| crystal | theory | remark | result |
|---|---|---|---|
| RuAl(110) bonded to zircon-structured ScPO<sub>4</sub>(100) | r2SCAN+rVV10 | this method failed its lab check | work of interfacial separation per unit area 0.65 J m-2; work of adhesion (lesser of the work of separation and twice the metal surface energy) 0.65 J m-2; Young's contact angle 139 ° |
| AgZn/GaN(0001) interface | DFT-r2SCAN | - | interface energy E<sub>int</sub> 1.26 J m-2 |
| Fe<sub>2</sub>B(101) on a KNO<sub>3</sub>(11-20) substrate | r2SCAN+rVV10 | - | shortest interatomic distance across the interface 1.39 Å; potential step due to the interface dipole 0.82 eV |
| Sc2Sb on SiGe(110) | r2SCAN with HSE06 band edges | this method failed its lab check | E<sub>c</sub> − E<sub>F</sub> at the interface 0.50 eV; E<sub>F</sub> − E<sub>v</sub> at the interface 0.54 eV |
| TiSb<sub>2</sub>(110) on a B<sub>13</sub>C<sub>2</sub>(0001) substrate | r2SCAN+rVV10 | - | interface separation energy 3.09 J m-2; shortest interatomic distance across the interface 2.22 Å; work function difference (film minus the substrate) -0.67 eV |
| ScAlN<sub>2</sub>(010) [wurtzite (10-10)] on an InP(110) substrate | r2SCAN+rVV10 | - | interface separation energy 1.24 J m-2; shortest interatomic distance across the interface 1.76 Å; potential step due to the interface dipole -2.68 eV |
| BiSe<sub>2</sub>(100) on a ScAlN<sub>2</sub>(110) [wurtzite (10-10)] substrate | r2SCAN+rVV10 | - | interface separation energy 1.26 J m-2; shortest interatomic distance across the interface 1.91 Å; potential step due to the interface dipole 1.86 eV |
| Fm-3m SrF2(110) on I-42d MgGeP2(100) | r2SCAN+rVV10 | - | interface separation energy 0.31 J m-2; shortest interatomic distance across the interface 1.72 Å; potential step due to the interface dipole -1.35 eV |
| AgAlSe<sub>2</sub>(101)/CuInSe<sub>2</sub>(101) stack | r2SCAN+rVV10 with dielectric-dependent hybrid r2SCAN band edges | not checked against measurements | valence-band edge of the film above that of the substrate -0.98 eV; conduction-band edge of the film above that of the substrate 1.02 eV |
| amorphous La0.9Ti0.1O0.94N0.4 on 4H-SiC | DFT-r2SCAN | a learned potential made the glass | mass density of the insulator 5.750 g cm⁻³; ε<sub>inf</sub> (insulator) 4.949 |
| TiO(20-1) contact to NaRhO<sub>2</sub>(10-14) | r2SCAN+rVV10 with HSE06 band edges | this method failed a lab check: a barrier's change between two metals on one substrate | E<sub>c</sub> − E<sub>F</sub> at the interface 1.77 eV; E<sub>F</sub> − E<sub>v</sub> at the interface 1.48 eV |
| CuGaSe<sub>2</sub>(110)/Sr<sub>2</sub>Ta<sub>2</sub>O<sub>7</sub>(010) stack | r2SCAN+rVV10 with HSE06 band edges | - | valence-band edge of the film above that of the substrate 3.20 eV; conduction-band edge of the film above that of the substrate 0.20 eV |
| Pt(111)/1L PtTe<sub>2</sub> contact | r2SCAN+rVV10 | - | unrelaxed work of separation W<sub>sep</sub> 1.757 J m-2; interlayer spacing at the contact 2.40 Å; WF of the contact 5.901 eV; ΔE<sub>vac</sub> on adding the sheet -1.163 eV |
| a-HfO<sub>2</sub>–Ni<sub>3</sub>Zr interface | DFT-r2SCAN | a learned potential made the glass | metal work function after separation from the dielectric 3.715 eV; unrelaxed work of separation 3.140 J m-2 |
| a-Al<sub>0.6</sub>Si<sub>0.4</sub>O<sub>1.7</sub>/SiGe insulator-semiconductor interface | DFT-r2SCAN | a learned potential made the glass; this method failed its lab check | mass density of the insulator 2.423 g cm⁻³; ε<sub>inf</sub> (insulator) 2.313 |
| Ta(110) on a W<sub>2</sub>C(010) substrate | r2SCAN+rVV10 | - | interface separation energy 5.43 J m-2; shortest interatomic distance across the interface 2.14 Å; work function difference (film minus the substrate) 0.28 eV |
| ScCo2 on SiGe(110) | r2SCAN with HSE06 band edges | this method failed its lab check | E<sub>c</sub> − E<sub>F</sub> at the interface 0.54 eV; E<sub>F</sub> − E<sub>v</sub> at the interface 0.50 eV |
| Ga<sub>0.4375</sub>In<sub>0.5625</sub>As/Ga<sub>0.75</sub>In<sub>0.25</sub>Sb heterojunction (substrate: InAs(001)) | HSE06 + SOC | - | conduction-band edge of the second layer above that of the first layer 0.737 eV; valence-band edge of the first layer above that of the second layer -0.533 eV; computed bandgap of the first layer 0.208 eV; computed bandgap of the second layer 0.411 eV |
| AlInN<sub>2</sub>(010) [wurtzite (10-10)]/V<sub>2</sub>O<sub>5</sub>(001) stack | r2SCAN+rVV10 with HSE06 band edges | - | valence-band edge of the film above that of the substrate 1.71 eV; conduction-band edge of the film above that of the substrate 1.39 eV |
| Bi0.5La0.5GaO3/KTaO3 heterojunction (substrate: Bi0.5La0.5GaO3(001)) | a dielectric-dependent hybrid + SOC | - | valence-band edge of the first layer above that of the second layer 0.828 eV; computed bandgap of the first layer 4.082 eV; computed bandgap of the second layer 3.866 eV |
| Pnma SrZrO3(010) on Fm-3m Rh(100) | r2SCAN+rVV10 | it rests on a soft mode; an idealized interface; this method failed its lab check | reciprocal of the relaxed-ion interface capacitance per unit area 0.3 m²/F; interface contribution to EOT (relaxed ions) 0.1 Å |
| a-SiO<sub>2</sub>–Fe<sub>3</sub>Os interface | r2SCAN with HSE06 band edges | a learned potential made the glass; doubtful | E<sub>F</sub> − E<sub>v</sub> at the interface 5.15 eV |
| I4/mmm Bi2O2Se(101) on Fm-3m CaF2(111) | r2SCAN+rVV10 | - | interface separation energy 0.25 J m-2; shortest interatomic distance across the interface 2.69 Å; potential step due to the interface dipole 0.16 eV |
| Y on Cd2SeTe(110) | DFT-r2SCAN | - | interface energy E<sub>int</sub> -2.26 J m-2 |
| amorphous Zr0.6Hf0.4O1.22N0.52 on 4H-SiC | r2SCAN with hybrid band edges | a learned potential made the glass; this method failed a lab check: barrier for electrons | conduction band offset (insulator relative to the semiconductor) -0.174 eV |
| P42/nmc HfO2(001) on F-43m ZnSe(100) | r2SCAN+rVV10 with HSE06 band edges | - | valence-band edge of the film above that of the substrate -3.66 eV; conduction-band edge of the film above that of the substrate 0.30 eV |
| NiAl(110) bonded to K2NiF4-structured Sr<sub>2</sub>TiO<sub>4</sub>(001) | r2SCAN+rVV10 with HSE06 band edges | - | E<sub>c</sub> − E<sub>F</sub> at the interface 0.07 eV |
| WS<sub>2</sub>(0001)/Ba<sub>2</sub>HfS<sub>4</sub>(110) stack | r2SCAN+rVV10 with HSE06 band edges | - | valence-band edge of the film above that of the substrate 0.69 eV; conduction-band edge of the film above that of the substrate 0.57 eV |
| VH<sub>2</sub>(111) on a HoTl(111) substrate | r2SCAN+rVV10 | - | interface separation energy 1.76 J m-2; shortest interatomic distance across the interface 2.34 Å; work function difference (film minus the substrate) 1.48 eV |
| Cmcm YGe3(001) on P63/mmc CrSb(0001) | r2SCAN+rVV10 | - | interface separation energy 2.50 J m-2; shortest interatomic distance across the interface 2.58 Å; work function difference (film minus the substrate) 0.74 eV |
| a-HfSiO<sub>4</sub>–crystalline VZrN<sub>2</sub> interface | r2SCAN with HSE06 band edges | a learned potential made the glass; doubtful | E<sub>F</sub> − E<sub>v</sub> at the interface 4.77 eV |
| MoSi<sub>2</sub>(001) contact to HfSe<sub>2</sub>(0001) | r2SCAN+rVV10 with HSE06 band edges | this method failed a lab check: a barrier's change between two metals on one substrate | E<sub>c</sub> − E<sub>F</sub> at the interface 0.19 eV; E<sub>F</sub> − E<sub>v</sub> at the interface 0.81 eV |